Calculated properties

HSE06 run on TlPbCl3 [Pnma] finished: theoretical band gap = 3.5 eV